harmonic transition-state theory on optB88-vdW//rev-vdW-DF2 predicts that the dissociation of adsorbed Al(CH3)2F into adsorbed Al(CH3)2 and F on Ru(0001) (remark: the same calculation in rev-vdW-DF2 missed its lab check on barriers; only an estimate, as no saddle converged; a reactant or product has no intact minimum) has a log10 of the backward rate constant in site⁻¹ s⁻¹ at 300 °C and unit coverages of 12.1.
PBE0-D3(BJ)/SMD//B3LYP-D4 gives the aqueous cleavage of the Sc-O bond of Sc(OH)F(H2O)-OSc(OH)2(H2O) (a cluster model of Sc2O3) by F⁻ (3 further explicit waters, etchant at 1 mol/L, a path on which the metal first binds the new group) (remark: this method missed its lab check; includes the metal's uptake of water; the metal may hold too few waters; forms with a further bridge, which can be much lower, were left out) a ΔG_RC relative to isolated reactants (T = 25 °C) of -42.8 kJ mol⁻¹, an activation free energy from the separated reactants to the first transition state (Sc–F bond formation) at 25 °C of -2.9 kJ mol⁻¹, a ΔG of the intermediate vs. separated reactants (bond intact, new ligand other than H2O on the metal, 25 °C) of -70.3 kJ mol⁻¹, a ΔG‡(TS2) with respect to the separated reactants for Sc–O bond scission at 25 °C of -25.0 kJ mol⁻¹ and a Gibbs free energy of the product complex relative to the separated reactants at 25 °C of -44.4 kJ mol⁻¹.
r2SCAN ΔSCF on r2SCAN+rVV10 geometries predicts that an O atom (in CO; bonded to C) of reacted CO (inserted into a surface Si-O bond) on dehydrated amorphous SiO2 surface exposing strained silicon atoms and bearing 1.4 free OH groups per square nanometer (adsorbed at a surface density of 0.69 × 10¹⁴ per cm²) (remark: not checked against measurements; one small patch, and a learned potential made the glass; the surface is metastable, as it has a lower form; other products may be lower) has an O 1s core-electron binding energy shift (ΔCEBE) relative to O bound to C in an isolated CO molecule of -4.57 eV, an O 1s initial-state shift vs. C-bound O in CO(g) of -2.05 eV and a final-state contribution to the O 1s core-level shift relative to O bonded to C in gas-phase CO of -2.52 eV.
HSE06 on r2SCAN geometries gives an In atom (bonded to 6 O; 3.99 Å from the defect) at an O vacancy holding one H (charge +1; as H on metal; the missing O was bonded to 1 In and 3 Zn; nearest metals Zn at 2.0 Å, Zn at 2.0 Å, In at 2.4 Å, Zn at 2.4 Å and Zn at 3.2 Å) in indium zinc oxide (amorphous, 1 In per 3 Zn) (remark: such values missed their lab check, which had only other elements; a learned potential made the glass) a C_Q (e²qQ/h) of ¹¹⁵In of 119 MHz.
rev-vdW-DF2//r2SCAN+rVV10 gives tetrakis(dimethylamido)hafnium adsorbed on a full inhibitor layer of butylphosphonic acid (bound by BuPO3H2 → PC4H10O3* + ½ H2; 5.6 per nm²) on bare TiN(100) (1.78 nm² cell) (remark: not checked against measurements; its electronic state is in doubt) an energy change on adsorption of the intact molecule (negative if bound) of -0.48 eV.
r²SCAN predicts that tetragonal (P42/nmc) ZrO2 with Cd on 6.25% of the cation sites and compensating vacancies on 3.12% of the O sites (stress-free, one quasi-random Zr30Cd2O62 cell) (remark: the same calculation in r2SCAN+rVV10 missed its lab check) has a tr(ε^S)/3 (static, relative) of 50.2, a smallest eigenvalue of the static ε_r tensor at zero strain change of 22.6, an intermediate principal static dielectric constant at constant strain of 54.3 and a largest eigenvalue of the static dielectric tensor at fixed strain of 73.6.
DD-r2SCAN predicts that N_O-Li_i in monoclinic hafnia (global-minimum configuration found for each charge state) (remark: the pair may not be bound; not checked against measurements) has a ΔV_rel (q = +2, E_F = E_V) of 5.5 Å³, a relaxation volume ΔV_rel of the +2 charge state, Fermi energy at the conduction band edge of 8.0 Å³, a slope of defect formation energy vs. (001) biaxial tensile strain, charge state +2, Fermi level at VBM of -64 meV/% and a first derivative of the defect formation energy with respect to tensile strain, [100] uniaxial stress, q = +2, Fermi level pinned at the top of the valence band of 10 meV/%.
HSE06+D3(BJ) predicts that an O vacancy near the a-HfO2/monolayer-WS2 interface (a-HfO2 side, 4.2 Å from interface 1, site with 3 Hf nearest neighbors) (remark: one site in one model; one charge is only metastable; this method missed its lab check) has an ε(+1/0) − E_VBM (monolayer WS2) of 2.28 eV, a transition level below conduction band of monolayer WS2 (+1/0) of -0.21 eV, an E_t − E_v (+1/0), a-HfO2 of 3.56 eV and a separation between the amorphous HfO2 conduction-band edge and the +1/0 trap level, E_C − E_t of 1.99 eV.